First-principles data

Within r²SCAN, Ca4ScTe6Y [C2/m] is found to have an average distance from the Te site to its 6 nearest neighbors of 3.120 angstrom.